Computed values

* an isolated pair of neutral Rb and Tl atoms, lowest electronic state found, relative to the separate atoms: scalar-relativistic Hartree-Fock (remark: not checked against measurements) interaction energy at a separation of 0.8 Å 692.9 eV, interaction energy at a separation of 0.9 Å 429.9 eV, interaction energy at a separation of 1 Å 273.0 eV
* isolated neutral Mo–Pd atom pair, lowest electronic state found, relative to the separated-atom limit: scalar-relativistic LDA (remark: not checked against measurements) interaction energy at a separation of 0.3 Å 11300.3 eV, interaction energy at a separation of 0.35 Å 7761.3 eV, interaction energy at a separation of 0.4 Å 5370.1 eV, interaction energy at a separation of 0.45 Å 3792.8 eV, interaction energy at a separation of 0.5 Å 2771.2 eV, interaction energy at a separation of 0.6 Å 1580.8 eV
* isolated neutral Pb–Bi atom pair, lowest electronic state found, relative to the separated-atom limit: scalar-relativistic LDA (remark: not checked against measurements) interaction energy at a separation of 0.45 Å 8661.7 eV, interaction energy at a separation of 0.5 Å 6095.4 eV, interaction energy at a separation of 0.6 Å 3286.7 eV, interaction energy at a separation of 0.7 Å 1904.1 eV, interaction energy at a separation of 0.8 Å 1144.8 eV, interaction energy at a separation of 0.9 Å 710.5 eV
* isolated neutral Mn–Pt atom pair, lowest electronic state found, relative to the separated-atom limit: scalar-relativistic ωB97M-V (remark: not checked against measurements) interaction energy at a separation of 0.3 Å 10698.0 eV, interaction energy at a separation of 0.35 Å 7097.9 eV, interaction energy at a separation of 0.4 Å 4813.7 eV, interaction energy at a separation of 0.45 Å 3371.1 eV, interaction energy at a separation of 0.5 Å 2428.3 eV, interaction energy at a separation of 0.6 Å 1320.3 eV
* isolated neutral F–S atom pair, lowest electronic state found, relative to the separated-atom limit: scalar-relativistic Hartree-Fock (remark: not checked against measurements) interaction energy at a separation of 0.1 Å 10724.4 eV, interaction energy at a separation of 0.125 Å 7533.3 eV, interaction energy at a separation of 0.15 Å 5568.9 eV, interaction energy at a separation of 0.2 Å 3317.0 eV, interaction energy at a separation of 0.25 Å 2097.1 eV, interaction energy at a separation of 0.3 Å 1385.6 eV
* an isolated pair of neutral Li and N atoms, lowest electronic state found, relative to the separate atoms: scalar-relativistic Hartree-Fock (remark: not checked against measurements) interaction energy at a separation of 1.2 Å 3.699 eV, interaction energy at a separation of 1.3 Å 2.076 eV, interaction energy at a separation of 1.4 Å 1.093 eV, interaction energy at a separation of 1.5 Å 0.539 eV
* an isolated pair of neutral Sr and Hg atoms, lowest electronic state found, relative to the separate atoms: scalar-relativistic PBE0 (remark: not checked against measurements) interaction energy at a separation of 1.4 Å 51.32 eV, interaction energy at a separation of 1.5 Å 35.64 eV, interaction energy at a separation of 1.6 Å 25.19 eV, interaction energy at a separation of 1.8 Å 13.18 eV, interaction energy at a separation of 2 Å 7.121 eV, interaction energy at a separation of 2.2 Å 3.992 eV
* isolated neutral Mg–As atom pair, lowest electronic state found, relative to the separated-atom limit: scalar-relativistic PBE0 (remark: not checked against measurements) interaction energy at a separation of 0.5 Å 798.7 eV, interaction energy at a separation of 0.6 Å 469.8 eV, interaction energy at a separation of 0.7 Å 276.2 eV, interaction energy at a separation of 0.8 Å 164.2 eV, interaction energy at a separation of 0.9 Å 101.5 eV, interaction energy at a separation of 1 Å 65.59 eV
* isolated neutral Ne–Ga atom pair, lowest electronic state found, relative to the separated-atom limit: scalar-relativistic MP2 (remark: not checked against measurements; less sure, as one determinant describes the pair poorly) interaction energy at a separation of 0.7 Å 218.5 eV
* an isolated pair of neutral Cl and Cu atoms, lowest electronic state found, relative to the separate atoms: scalar-relativistic PBE0 (remark: not checked against measurements) interaction energy at a separation of 0.2 Å 9314.3 eV, interaction energy at a separation of 0.25 Å 5807.6 eV, interaction energy at a separation of 0.3 Å 3756.4 eV, interaction energy at a separation of 0.35 Å 2515.3 eV, interaction energy at a separation of 0.4 Å 1753.3 eV, interaction energy at a separation of 0.45 Å 1270.4 eV
* isolated neutral Ba–La atom pair, lowest electronic state found, relative to the separated-atom limit: scalar-relativistic PBE0 (remark: not checked against measurements) interaction energy at a separation of 2.4 Å 0.891 eV, interaction energy at a separation of 2.6 Å -0.223 eV, interaction energy at a separation of 2.8 Å -0.731 eV
* Cr–Cr pair (neutral atoms, isolated), lowest electronic state found, relative to the separated-atom limit: scalar-relativistic PBE0 (remark: not checked against measurements) interaction energy at a separation of 1.1 Å 26.10 eV, interaction energy at a separation of 1.2 Å 13.69 eV, interaction energy at a separation of 1.3 Å 7.110 eV, interaction energy at a separation of 1.4 Å 3.794 eV, interaction energy at a separation of 1.5 Å 2.073 eV, interaction energy at a separation of 1.6 Å 1.173 eV
* isolated neutral Te–Lu atom pair, lowest electronic state found, relative to the separated-atom limit: scalar-relativistic ωB97M-V (remark: not checked against measurements) interaction energy at a separation of 0.9 Å 443.5 eV, interaction energy at a separation of 1 Å 284.4 eV, interaction energy at a separation of 1.1 Å 186.9 eV, interaction energy at a separation of 1.2 Å 124.2 eV, interaction energy at a separation of 1.3 Å 82.94 eV, interaction energy at a separation of 1.4 Å 55.60 eV
* an isolated pair of neutral Te atoms, lowest electronic state found, relative to the separate atoms: scalar-relativistic r²SCAN (remark: not checked against measurements) interaction energy at a separation of 0.35 Å 9777.4 eV, interaction energy at a separation of 0.4 Å 6859.7 eV, interaction energy at a separation of 0.45 Å 4960.8 eV, interaction energy at a separation of 0.5 Å 3670.7 eV, interaction energy at a separation of 0.6 Å 2067.8 eV, interaction energy at a separation of 0.7 Å 1224.3 eV
* an isolated pair of neutral N and As atoms, lowest electronic state found, relative to the separate atoms: scalar-relativistic MP2 (remark: not checked against measurements; less sure, as one determinant describes the pair poorly) interaction energy at a separation of 0.45 Å 655.1 eV
* an isolated pair of neutral Zn atoms, lowest electronic state found, relative to the separate atoms: scalar-relativistic ωB97M-V (remark: not checked against measurements) interaction energy at a separation of 0.6 Å 775.1 eV, interaction energy at a separation of 0.7 Å 456.4 eV, interaction energy at a separation of 0.8 Å 272.6 eV, interaction energy at a separation of 0.9 Å 167.9 eV, interaction energy at a separation of 1 Å 103.2 eV, interaction energy at a separation of 1.1 Å 63.83 eV
* isolated neutral N–Xe atom pair, lowest electronic state found, relative to the separated-atom limit: scalar-relativistic r²SCAN (remark: not checked against measurements) interaction energy at a separation of 3 Å 0.082 eV, interaction energy at a separation of 3.25 Å 0.023 eV
* isolated neutral Al–Si atom pair, lowest electronic state found, relative to the separated-atom limit: scalar-relativistic LDA (remark: not checked against measurements) interaction energy at a separation of 0.125 Å 9364.6 eV, interaction energy at a separation of 0.15 Å 6899.1 eV, interaction energy at a separation of 0.2 Å 4057.0 eV, interaction energy at a separation of 0.25 Å 2550.3 eV, interaction energy at a separation of 0.3 Å 1696.5 eV, interaction energy at a separation of 0.35 Å 1189.9 eV
* isolated neutral Be–Hf atom pair, lowest electronic state found, relative to the separated-atom limit: scalar-relativistic LDA (remark: not checked against measurements) interaction energy at a separation of 0.15 Å 8584.3 eV, interaction energy at a separation of 0.2 Å 4737.0 eV, interaction energy at a separation of 0.25 Å 2865.0 eV, interaction energy at a separation of 0.3 Å 1861.7 eV, interaction energy at a separation of 0.35 Å 1266.0 eV, interaction energy at a separation of 0.4 Å 884.1 eV
* isolated neutral F–Ca atom pair, lowest electronic state found, relative to the separated-atom limit: scalar-relativistic LDA (remark: not checked against measurements) interaction energy at a separation of 1.5 Å -3.789 eV, interaction energy at a separation of 1.6 Å -5.349 eV
* isolated neutral Te–Bi atom pair, lowest electronic state found, relative to the separated-atom limit: scalar-relativistic PBE0 (remark: not checked against measurements; lacks spin-orbit coupling, which matters here) interaction energy at a separation of 2 Å 3.884 eV, interaction energy at a separation of 2.2 Å -0.382 eV, interaction energy at a separation of 2.4 Å -2.102 eV
* isolated neutral H–Rb atom pair, lowest electronic state found, relative to the separated-atom limit: scalar-relativistic r²SCAN (remark: not checked against measurements) interaction energy at a separation of 0.6 Å 62.97 eV, interaction energy at a separation of 0.7 Å 39.49 eV, interaction energy at a separation of 0.8 Å 25.48 eV, interaction energy at a separation of 0.9 Å 17.09 eV, interaction energy at a separation of 1 Å 11.92 eV, interaction energy at a separation of 1.1 Å 8.239 eV
* isolated neutral Si–Zn atom pair, lowest electronic state found, relative to the separated-atom limit: scalar-relativistic PBE0 (remark: not checked against measurements) interaction energy at a separation of 1.1 Å 40.07 eV, interaction energy at a separation of 1.2 Å 26.61 eV, interaction energy at a separation of 1.3 Å 17.75 eV, interaction energy at a separation of 1.4 Å 11.69 eV, interaction energy at a separation of 1.5 Å 7.495 eV, interaction energy at a separation of 1.6 Å 4.575 eV
* isolated neutral Cr–Rh atom pair, lowest electronic state found, relative to the separated-atom limit: scalar-relativistic r²SCAN (remark: not checked against measurements) interaction energy at a separation of 2 Å -1.617 eV